Simulation summary

Within r2SCAN+rVV10, monoclinic Cs<sub>2</sub>OS<sub>2</sub>Sn (C2/m, monoclinic) is found to have a formation energy per atom of -1.4 eV atom⁻¹.

Within r2SCAN, Lu3PtAl3Si2 (P-62m) is found to have a formation energy per atom of -0.9 eV atom⁻¹.

tetragonal CsRb<sub>3</sub>Te<sub>2</sub> (P-4m2, tetragonal) was studied in r2SCAN+rVV10, where its formation energy per atom equals -1.2 eV atom⁻¹.

Within r2SCAN, triclinic AuLu<sub>3</sub>O<sub>6</sub> (P-1, triclinic) is found to have a formation energy per atom of -3.0 eV atom⁻¹.

Within r2SCAN, Np4Ru7Ge6 (Im-3m) is found to have a formation energy per atom of -0.6 eV atom⁻¹.

monoclinic BaLa<sub>3</sub>Mn<sub>4</sub>O<sub>10</sub> (Cc, monoclinic) was studied in r2SCAN+U, where its formation energy per atom equals -2.9 eV atom⁻¹.

Within r2SCAN, tetragonal CoFe<sub>3</sub>Rh<sub>12</sub> (P4/mmm, tetragonal) is found to have a formation energy per atom of -0.1 eV atom⁻¹.

monoclinic C<sub>34</sub>H<sub>28</sub>CaN<sub>2</sub>O<sub>8</sub>P<sub>2</sub> (C2, monoclinic) was studied in r2SCAN+rVV10, where its formation energy per atom equals -0.4 eV atom⁻¹.

Within r2SCAN+rVV10, Na4EuSi2Se6 (C2) is found to have a formation energy per atom of -1.3 eV atom⁻¹.

Within r2SCAN, La2Pt4Sn3Sb (P-4m2) is found to have a formation energy per atom of -1.0 eV atom⁻¹.

hexagonal AlCaNi<sub>2</sub> (P6<sub>3</sub>/mmc, hexagonal) was studied in r2SCAN, where its formation energy per atom equals -0.4 eV atom⁻¹.

La4AgGeO (Cmcm, No. 63) was studied in r2SCAN, where its formation energy per atom equals -1.2 eV atom⁻¹.

orthorhombic HgK<sub>2</sub>Se<sub>2</sub>SnTe<sub>2</sub> (Fmm2, orthorhombic) was studied in r2SCAN+rVV10, where its formation energy per atom equals -0.8 eV atom⁻¹.

cubic Ba<sub>2</sub>O<sub>6</sub>Os (Fm-3m, cubic) was studied in r2SCAN, where its formation energy per atom equals -2.1 eV atom⁻¹.

Within r2SCAN+U, Fr3PuO4(OH)2·3H2O (C2/c) is found to have a formation energy per atom of -1.6 eV atom⁻¹.

Within r2SCAN+rVV10, monoclinic Se<sub>6</sub>TaZr<sub>2</sub> (C2/m, monoclinic) is found to have a formation energy per atom of -1.3 eV atom⁻¹.

Within r2SCAN, CePtAl4Ge2 (R-3m, No. 166) is found to have a formation energy per atom of -0.8 eV atom⁻¹.

orthorhombic AlMnPb<sub>2</sub>S<sub>5</sub> (Cmc2<sub>1</sub>, orthorhombic) was studied in r2SCAN, where its formation energy per atom equals -0.9 eV atom⁻¹.

Within r2SCAN, cubic FeNi<sub>4</sub>Zr (F-43m, cubic) is found to have a formation energy per atom of -0.3 eV atom⁻¹.

Within r2SCAN+rVV10, rhombohedral HgI<sub>6</sub>NpTl<sub>2</sub> (R3, rhombohedral) is found to have a formation energy per atom of -0.8 eV atom⁻¹.

Within r2SCAN, monoclinic In<sub>4</sub>Mg<sub>3</sub>Sn (C2/m, monoclinic) is found to have a formation energy per atom of 0.0 eV atom⁻¹.

Within r2SCAN+rVV10, triclinic C<sub>11</sub>H<sub>8</sub>IN<sub>3</sub>O<sub>2</sub> (P-1, triclinic) is found to have a formation energy per atom of -0.1 eV atom⁻¹.

Within r2SCAN, CaPt2AlSi (I-4m2) is found to have a formation energy per atom of -1.0 eV atom⁻¹.

orthorhombic AcCl<sub>4</sub>Tl (Pnma, orthorhombic) was studied in r2SCAN+rVV10, where its formation energy per atom equals -2.4 eV atom⁻¹.